{"compound": "Mg3Zn5O8", "space_group": "Cm", "system": "neutral O vacancy (site 4 of 6), 32-atom cell, from the pure elements", "method": "r²SCAN", "formation energy [eV]": 4.23}
{"compound": "γ''-NbNi3", "space_group": "I4/mmm", "system": "(100)-oriented surface, 7.2 Å slab", "method": "GGA-PBEsol", "surface formation energy [J m⁻²]": 2.91}
{"compound": "zirconium(IV) oxide", "space_group": "P42/nmc", "system": "(100)-oriented surface, 3.6 Å slab", "method": "RPBE", "remark": "doubtful: it includes the strain energy of another functional's geometry", "surface formation energy [J m⁻²]": 0.77, "experimental value": "ZrO2 (tetragonal, P42/nmc): mean surface energy = 0.9 J/m² (nanostructure, surface enthalpy, nanocrystalline samples, area from XRD crystallite size, oxide melt solution calorimetry)"}
{"compound": "ZnFeTe2", "space_group": "P-3m1", "method": "GGA-PBEsol", "a-axis length [Å]": 4.164, "lattice constant c [Å]": 5.126, "D_calc [g/cc]": 8.122, "nearest-neighbor distance averaged over all atoms [Å]": 2.598, "shortest interatomic distance [Å]": 2.563}
{"compound": "ordered Hf0.4Zr0.6N", "space_group": "Immm", "system": "(010)-oriented surface, 4.5 Å slab", "method": "GGA-PBEsol", "workfunction [eV]": 2.79}
{"compound": "Sn2Si5Ge7", "space_group": "Cm", "system": "B_Si (site 3 of 3), site fraction 1/10", "method": "MACE-MPA-0 (machine-learned potential)", "substitutional energy [eV]": 1.37}
{"compound": "alpha-quartz silicon(IV) oxide", "space_group": "P3221", "system": "Vac_Si (q = 0), simulation box of 27 atoms", "method": "LDA", "largest atomic spin magnetic moment [Bohr magnetons]": 0.748}
{"compound": "RuIr", "space_group": "R-3m", "system": "(11-20)-oriented surface, 4.1 Å slab", "method": "PW91", "workfunction [eV]": 4.40}
{"compound": "Li2PbIn", "space_group": "P4/mmm", "method": "GGA-PBE", "a-axis length [Å]": 4.927, "lattice constant c [Å]": 3.504}
{"compound": "ordered AlP0.5As0.5", "space_group": "R3m", "system": "(11-20)-oriented surface, 17.7 Å slab", "method": "PBE+D3", "calculated Eg^dir [eV]": 1.446}
{"compound": "ordered Ta0.5Nb0.5Al3", "space_group": "C2/m", "system": "Hg_Al (next to 8 Al, 1 Nb and 3 Ta), site fraction 1/18", "method": "revPBE", "remark": "doubtful: it includes the strain energy of another functional's geometry", "substitutional energy [eV]": 0.75}
{"compound": "L11 NiCu", "space_group": "R-3m", "system": "(11-20) surface, 7.5 Å film", "method": "GGA-PBE", "nearest-neighbor distance averaged over all atoms [Å]": 2.432, "film thickness measured between the outermost atomic centers [Å]": 6.247, "shortest interatomic distance [Å]": 2.369}